First-principles data

O interstitial near the amorphous HfO₂/amorphous Al₂O₃ interface, in amorphous HfO₂, 3.1 Å away from interface 1, relaxed coordination 2 × Hf + 1 × O in charge state +2 and 3 × Hf in charge state -2 by HSE06 (remark: one site in one model; a metastable level; includes a wider rearrangement of the stack; the defect moves or rebonds away from this site; not converged with the cell's size; this method missed its lab check; includes rebonding) => charge transition level above the a-HfO₂ VBM for -1 → -2, at the fixed geometry of the initial charge state 3.21 eV, reorganisation energy released in charge state -2 after vertical charge transition from -1 2.09 eV, mass-weighted displacement ΔQ between charge states -1 and -2 35.2 amu^½ Å